First-principles data

Calculations on the reaction Al* + WF6(g) → [1 W in Al's place, with 3 F adsorbed]* + AlF3(g) at a top Al atom (originally bonded to 3 O) on unmodified α-Al2O3(0001) surface (1.37 nm² surface cell) with RPBE//r2SCAN+rVV10 (remark: not checked against measurements; the new atom lies far from the old one's site) yield an energy of reaction for the conversion of -3.77 eV.
With RPBE//r2SCAN+rVV10, we obtain for the reaction Hf* + 2 BBr3(g) → [2 B in Hf's place, with 2 Br adsorbed]* + HfBr4(g) at a top Hf atom (originally bonded to 6 O) on clean (-111)-oriented slab of monoclinic HfO2 (1.31 nm² surface cell) (remark: not checked against measurements) an energy of reaction for the conversion of -3.78 eV.